Crystal  System  Functional  Remark  C_Q(¹⁷O) [MHz]  EFG asymmetry parameter η
non-crystalline Ga-Zn oxide of metal composition Ga:Zn = 1:2  O atom (bonded to 1 Ga and 2 Zn; 3.94 Å from the defect) at an O vacancy holding two H (charge 0; as two H on metals; the missing O was bonded to 1 Ga and 3 Zn; nearest metals Ga at 1.8 Å, Zn at 2.1 Å, Zn at 2.2 Å, Zn at 3.1 Å and Zn at 3.2 Å)  r2SCAN  such values missed their lab check; a learned potential made the glass; includes a lasting rearrangement of the glass  4.14  0.46